DFT results

HSE run on Si2N2O [Cmc2_1], titanium at the silicon position (TiSi), charge -2, spin 1, about C1 symmetry, nucleus: O with 1 Si at 1.57 Å and 1 Ti at 1.91 Å, 1.91 Å from the atom with the most spin (remark: this charge is never the stable one; the ground state is unsure) finished: ¹⁷O HFC principal value Aii (lowest in magnitude) = 3.84 MHz, ¹⁷O A-tensor eigenvalue of intermediate magnitude = 4.62 MHz, ¹⁷O HFC principal value Aii (greatest in magnitude) = 5.69 MHz, core spin-polarisation contribution to A_iso(¹⁷O) = -0.31 MHz
HSE run on InGaZnO4 [P2/m], Co on Ga's site, Ga and Zn ordered in rows, charge 0, spin 2, about Cs symmetry, nucleus: O with 1 Ga at 1.88 Å, 2 Zn at 1.97 Å and 1 Co at 2.16 Å, 2.16 Å from the atom with the most spin finished: ¹⁷O HFC principal value Aii (lowest in magnitude) = -5.40 MHz, ¹⁷O A-tensor eigenvalue of intermediate magnitude = -5.69 MHz, ¹⁷O HFC principal value Aii (greatest in magnitude) = -17.3 MHz, core spin-polarisation contribution to A_iso(¹⁷O) = 2.75 MHz
HSE run on bixbyite Y2O3, nitrogen at the oxygen position (NO), charge 0, spin 1/2, about C1 symmetry, nucleus: O with 4 Y at 2.22 to 2.34 Å, 4.6 Å from the atom with the most spin finished: ¹⁷O HFC principal value Aii (lowest in magnitude) = -3.78 MHz, ¹⁷O A-tensor eigenvalue of intermediate magnitude = -3.82 MHz, ¹⁷O HFC principal value Aii (greatest in magnitude) = -11.8 MHz, core spin-polarisation contribution to A_iso(¹⁷O) = 2.15 MHz
HSE run on baddeleyite-type HfO2, vacancy–titanium defect pair (VO–TiHf), charge +1, spin 1/2, on the O site with 3 Hf at a mean 2.08 Å, about C1 symmetry, nucleus: O with 1 Ti at 1.96 Å and 2 Hf at 2.09 to 2.15 Å, 1.96 Å from the atom with the most spin finished: ¹⁷O HFC principal value Aii (lowest in magnitude) = 1.43 MHz, ¹⁷O A-tensor eigenvalue of intermediate magnitude = 5.58 MHz, ¹⁷O HFC principal value Aii (greatest in magnitude) = 8.01 MHz, core spin-polarisation contribution to A_iso(¹⁷O) = -1.75 MHz
HSE run on alpha-Al2O3 [R-3c], interstitial N, charge +2, spin 1/2, about C1 symmetry, nucleus: O with 1 N at 1.33 Å and 3 Al at 1.90 to 2.13 Å, 1.33 Å from the atom with the most spin (remark: a lower, rearranged state exists) finished: ¹⁷O HFC principal value Aii (lowest in magnitude) = 9.96 MHz, ¹⁷O A-tensor eigenvalue of intermediate magnitude = 12.2 MHz, ¹⁷O HFC principal value Aii (greatest in magnitude) = -51.5 MHz, core spin-polarisation contribution to A_iso(¹⁷O) = 14.1 MHz
HSE run on ZrHfO4 [Pc], lanthanum at the hafnium position (LaHf), polar orthorhombic phase, Hf and Zr in alternate (001) planes, charge +2, spin 3/2, about C1 symmetry, nucleus: O with 2 Zr at 2.09 to 2.12 Å, 1 O at 2.25 Å and 1 La at 2.43 Å, 4.38 Å from the atom with the most spin (remark: a lower, rearranged state exists; the defect's images may have set the spin's place) finished: ¹⁷O HFC principal value Aii (lowest in magnitude) = 3.03 MHz, ¹⁷O A-tensor eigenvalue of intermediate magnitude = 3.73 MHz, ¹⁷O HFC principal value Aii (greatest in magnitude) = -66.0 MHz, core spin-polarisation contribution to A_iso(¹⁷O) = 20.0 MHz
HSE run on alpha-quartz SiO2 [P3221], C on O's site next to C on O's site, charge -1, spin 1/2, about C1 symmetry, nucleus: O with 2 Si at 1.60 to 1.65 Å, 2.86 Å from the atom with the most spin finished: ¹⁷O HFC principal value Aii (lowest in magnitude) = -7.46 MHz, ¹⁷O A-tensor eigenvalue of intermediate magnitude = -7.64 MHz, ¹⁷O HFC principal value Aii (greatest in magnitude) = -18.6 MHz, core spin-polarisation contribution to A_iso(¹⁷O) = 2.69 MHz
HSE run on tetragonal GeO2, vacancy–nitrogen defect pair (VO–NO), charge +2, spin 1/2, about C2v symmetry, nucleus: O with 3 Ge at 1.76 to 1.90 Å, 2.99 Å from the atom with the most spin, mean of 2 alike finished: ¹⁷O HFC principal value Aii (lowest in magnitude) = 0.68 MHz, ¹⁷O A-tensor eigenvalue of intermediate magnitude = 1.10 MHz, ¹⁷O HFC principal value Aii (greatest in magnitude) = 1.11 MHz, core spin-polarisation contribution to A_iso(¹⁷O) = -0.29 MHz
HSE run on rutile SnO2, hydrogen–nitrogen defect pair (H_i–N_O), charge +1, spin 1/2, about Cs symmetry, nucleus: O with 3 Sn at 2.07 to 2.09 Å and 1 H at 2.32 Å, 2.92 Å from the atom with the most spin, mean of 2 alike (remark: a lower, rearranged state exists) finished: ¹⁷O HFC principal value Aii (lowest in magnitude) = -0.17 MHz, ¹⁷O A-tensor eigenvalue of intermediate magnitude = -0.52 MHz, ¹⁷O HFC principal value Aii (greatest in magnitude) = -8.32 MHz, core spin-polarisation contribution to A_iso(¹⁷O) = 1.78 MHz
HSE run on bixbyite In2O3, hydrogen–vacancy defect pair (H_i–V_In), charge -1, spin 1/2, on the In site with 6 O at a mean 2.19 Å, about C1 symmetry, nucleus: O with 3 In at 2.18 to 2.29 Å, with the most spin (remark: this charge is never the stable one) finished: ¹⁷O HFC principal value Aii (lowest in magnitude) = 80.1 MHz, ¹⁷O A-tensor eigenvalue of intermediate magnitude = 80.4 MHz, ¹⁷O HFC principal value Aii (greatest in magnitude) = -313 MHz, core spin-polarisation contribution to A_iso(¹⁷O) = 114 MHz
HSE run on anatase TiO2, iron at the titanium position (FeTi), charge +1, spin 3/2, about D2d symmetry, nucleus: O with 3 Ti at 1.93 to 1.97 Å, 4.24 Å from the atom with the most spin, mean of 8 alike (remark: a lower, rearranged state exists) finished: ¹⁷O HFC principal value Aii (lowest in magnitude) = 0.09 MHz, ¹⁷O A-tensor eigenvalue of intermediate magnitude = 0.11 MHz, ¹⁷O HFC principal value Aii (greatest in magnitude) = -0.55 MHz, core spin-polarisation contribution to A_iso(¹⁷O) = 0.06 MHz
HSE run on monoclinic ZrO2, oxygen–oxygen defect pair (O_i–O_i), charge +1, spin 1/2, about C1 symmetry, nucleus: O with 1 O at 1.36 Å and 3 Zr at 2.22 to 2.83 Å, part of the defect and with the most spin finished: ¹⁷O HFC principal value Aii (lowest in magnitude) = 57.5 MHz, ¹⁷O A-tensor eigenvalue of intermediate magnitude = 59.3 MHz, ¹⁷O HFC principal value Aii (greatest in magnitude) = -259 MHz, core spin-polarisation contribution to A_iso(¹⁷O) = 91.4 MHz
HSE run on wurtzite ZnO, ruthenium at the zinc position (RuZn), charge +3, spin 1/2, about Cs symmetry, nucleus: O with 1 Ru at 2.01 Å and 3 Zn at 2.06 to 2.08 Å, 2.01 Å from the atom with the most spin finished: ¹⁷O HFC principal value Aii (lowest in magnitude) = 5.00 MHz, ¹⁷O A-tensor eigenvalue of intermediate magnitude = 5.94 MHz, ¹⁷O HFC principal value Aii (greatest in magnitude) = -23.0 MHz, core spin-polarisation contribution to A_iso(¹⁷O) = 6.40 MHz
HSE run on B1 MgO, vacancy on the magnesium sublattice (VMg), charge 0, spin 1, about D4h symmetry, nucleus: O with 6 Mg at 2.08 to 2.15 Å, 2.94 Å from the atom with the most spin, mean of 8 alike (remark: HSE06, which gave the structure, may spread the hole too far) finished: ¹⁷O HFC principal value Aii (lowest in magnitude) = 1.40 MHz, ¹⁷O A-tensor eigenvalue of intermediate magnitude = 1.41 MHz, ¹⁷O HFC principal value Aii (greatest in magnitude) = -6.07 MHz, core spin-polarisation contribution to A_iso(¹⁷O) = 1.99 MHz